Simulation summary

Calculations on tetragonal IrZnGa$_4$ (I4/mcm) with HSE06 yield a DOS near E$_F$ (about ±0.4 eV) of 0.344 states/eV per atom.

Calculations on a neutral Zr vacancy (site 1 of 2) in orthorhombic Zr$_3$N$_2$ (Immm) (calculated in a cell of 35 atoms) with r2SCAN+SOC yield a DOS near E$_F$ (about ±0.4 eV) of 0.429 states/eV per atom.

With r2SCAN+rVV10, we obtain for Si-site Zn in CsCl-type FeSi (site fraction 1/16) a DOS near E$_F$ (about ±0.4 eV) of 0.166 states/eV per atom.

With r2SCAN, we obtain for Ni-site Pt in triclinic Ti$_5$Ni$_4$P$_4$ (P$\bar{1}$) (site fraction 1/8) a DOS near E$_F$ (about ±0.4 eV) of 0.636 states/eV per atom.

With r2SCAN+rVV10, we obtain for Mn-site Ag in τ-MnAl (site fraction 1/16) a DOS near E$_F$ (about ±0.4 eV) of 0.515 states/eV per atom, a degree of spin polarisation around E$_F$ of -35.17 % and a largest local spin magnetic moment μ$_{spin}$ of 3.072 μ_B.

With r2SCAN, we obtain for Sc3VO6 (R3) a DOS near E$_F$ (about ±0.4 eV) of 0.392 states/eV per atom, a degree of spin polarisation around E$_F$ of 100 %, a largest local spin magnetic moment μ$_{spin}$ of 1.811 μ_B and an energy of mixing ΔE$_{mix}$ (reference states: V$_2$O$_3$ and Sc$_2$O$_3$, both in space group R$\bar{3}$c) of 46.39 meV per atom.

With r2SCAN+SOC, we obtain for Al-site Ge in cubic HfPdAgAl (F$\bar{4}$3m) (site fraction 1/8) a DOS near E$_F$ (about ±0.4 eV) of 0.346 states/eV per atom.

Calculations on tetragonal SrLa$_2$AlO (P4/mmm) with HSE06 yield a DOS near E$_F$ (about ±0.4 eV) of 0.365 states/eV per atom.

With r2SCAN, we obtain for orthorhombic MnRh$_6$Ga (Pmmm) a DOS near E$_F$ (about ±0.4 eV) of 0.928 states/eV per atom and a largest local spin magnetic moment μ$_{spin}$ of 3.524 μ_B.

Calculations on neutral antisite Zr on the Ti sublattice (site 2 of 2) in monoclinic Hf$_3$Zr$_3$Ti$_2$N$_8$ (Cm) (calculated in a cell of 48 atoms) with v2-sregTM yield a DOS near E$_F$ (about ±0.4 eV) of 0.357 states/eV per atom.

Calculations on Pd-site In (site 2 of 2) in trigonal PtPd$_3$Te$_8$ (P$\bar{3}$m1) (site fraction 1/9) with vdW-DF2 yield a DOS near E$_F$ (about ±0.4 eV) of 0.454 states/eV per atom.

Calculations on a neutral Se vacancy (site 2 of 3) in monoclinic Y$_6$CSe$_5$ (C2/m) (calculated in a cell of 36 atoms) with PBEsol yield a DOS near E$_F$ (about ±0.4 eV) of 0.419 states/eV per atom.